Calculated properties

| formula | symmetry | case | lab value | theory | remark | computed bandgap energy [eV] |
|---|---|---|---|---|---|---|
| orthorhombic ordered ZnS0.25Se0.5Te0.25 | Amm2 | - | - | LC-ωPBE | - | 6.53 |
| cubic Al3BN4 | P-43m | at a pressure of 6 GPa | - | DFT-HSE06 | - | 4.67 |
| monoclinic SiO2 | P21 | at a pressure of 4 GPa | SiO2 (amorphous, fused silica) at ambient pressure: band gap = 9.0 eV (298 K) | HISS | - | 8.80 |
| YAgSSe | Cmm2 | - | - | r2SCANh | - | 1.92 |
| monoclinic ordered Sn0.25Si0.75 | Cm | -1.5% biaxial strain parallel to (001) | - | r2SCANh | - | 0.82 |
| trigonal Al2BP3 | P3m1 | [0001] axis strained uniaxially by +3% | - | GW (G0W0@HSE06) | - | 1.85 |
| orthorhombic W3VCN | Imm2 | -1.5% biaxial strain parallel to (010) | - | HSE12s | - | 0.00 |
| trigonal PbGe4C | P3m1 | - | - | SCAN | - | 0.00 |
| rhombohedral BiSb3S2Te4 | R3m | - | - | HSE06+D3(BJ) | - | 0.66 |
| orthorhombic ordered Sc0.5Al0.5N | Pmc21 | [010] axis strained uniaxially by -0.75% | - | GLLB-SC | - | 3.76 |
| cubic As4SiS8 | F-43m | - | - | PBEsol+D3 | - | 0.89 |
| GaB2Sb3 | Imm2 | - | - | DFT (LDA) | doubtful: so small a gap may close between the k-points | 0.06 |